First-principles data

[PBEsol] Ho2CoGe6 (space group Amm2, no. 38): mean linear thermal expansion at 300 K in the full quasi-harmonic approximation by PBEsol = 13.5 10⁻⁶/K, share of the positive part of the expansion at 300 K that modes with a negative Grüneisen parameter cancel, by PBEsol = 0.0 %
[PBEsol, fully quasi-harmonic] LiNbB4 (space group P6/mmm): mean linear thermal expansion at 300 K in the full quasi-harmonic approximation by PBEsol = 9.3 10⁻⁶/K
[PBEsol] Mg3Rh5 (space group Im-3m): mean linear thermal expansion at 300 K in the full quasi-harmonic approximation by PBEsol = 12.6 10⁻⁶/K, share of the other modes' expansion at 300 K that stiffening modes cancel, by PBEsol = 0.0 %
[PBEsol] NiGa5 (space group I4/mcm, no. 140): mean linear thermal expansion at 300 K in the full quasi-harmonic approximation by PBEsol = 21.0 10⁻⁶/K, share of the other modes' expansion at 300 K that stiffening modes cancel, by PBEsol = 0.0 %, product of the bulk modulus at 0 K and the squared mean linear expansion at 300 K by PBEsol = 30.2 J/(m³ K²)
[PBEsol] CsCl-type TbCd: mean linear thermal expansion at 300 K in the full quasi-harmonic approximation by PBEsol = 12.2 10⁻⁶/K, share of the positive part of the expansion at 300 K that modes with a negative Grüneisen parameter cancel, by PBEsol = 5 %, mismatch with 21 × 10⁻⁶/K of the mean linear thermal expansion at 300 K by PBEsol = 9.6 10⁻⁶/K
[PBEsol] Zr5Ti (space group P-62m, no. 189): mean linear thermal expansion at 300 K in the full quasi-harmonic approximation by PBEsol = 6.5 10⁻⁶/K, share of the other modes' expansion at 300 K that stiffening modes cancel, by PBEsol = 0.0 %
[PBEsol, fully quasi-harmonic] TaRe (space group Pm-3m, no. 221): mean linear thermal expansion at 300 K in the full quasi-harmonic approximation by PBEsol = 4.8 10⁻⁶/K
[PBEsol] Tb2CdTl3 (space group P3m1, no. 156): mean linear thermal expansion at 300 K in the full quasi-harmonic approximation by PBEsol = 21.2 10⁻⁶/K, share of the positive part of the expansion at 300 K that modes with a negative Grüneisen parameter cancel, by PBEsol = 0.0 %
[PBEsol, fully quasi-harmonic] ZrBeSi (space group P6_3/mmc, no. 194): mean linear thermal expansion at 300 K in the full quasi-harmonic approximation by PBEsol = 7.3 10⁻⁶/K
[PBEsol] Yb2Tl (space group Pnma, no. 62): mean linear thermal expansion at 300 K in the full quasi-harmonic approximation by PBEsol = 20.5 10⁻⁶/K, share of the other modes' expansion at 300 K that stiffening modes cancel, by PBEsol = 0.0 %, adiabatic warming under pressure at 300 K by PBEsol = 10.8 K/GPa
[PBEsol] BeB2C2 (space group Pmmn, no. 59): mean linear thermal expansion at 300 K in the full quasi-harmonic approximation by PBEsol = 3.4 10⁻⁶/K, share of the other modes' expansion at 300 K that stiffening modes cancel, by PBEsol = 0.0 %, thermal pressure coefficient from 300 to 1000 K by PBEsol = 2.80 MPa/K
[PBEsol] Sm2TlGe2 (space group P4/mbm, no. 127): mean linear thermal expansion at 300 K in the full quasi-harmonic approximation by PBEsol = 15.3 10⁻⁶/K, share of the other modes' expansion at 300 K that stiffening modes cancel, by PBEsol = 0.0 %